{"compound": "IrRu3Ge4", "space_group": "R3, #146", "method": "PBEsol", "mean density of states in a window of roughly ±0.2 eV centred on E_F [states/eV per atom]": 0.698}